Compound & System & Functional & Remark & Electric quadrupole interaction constant C_Q(⁶⁷Zn) [MHz] & Quadrupolar asymmetry \\
\hline
low-density a-InGaZnO4 model with ρ = 5.24 g·cm⁻³ & Zn atom (bonded to 4 O; 3.59 Å from the defect) at an O vacancy holding one H (charge +1; as H on metal; the missing O was bonded to 2 Ga and 1 Zn; nearest metals Ga at 1.8 Å, Zn at 2.0 Å, Ga at 2.7 Å, Zn at 3.1 Å and Zn at 3.6 Å) & r2SCAN meta-GGA & such values missed their lab check; a learned potential made the glass & -16.4 & 0.74 \\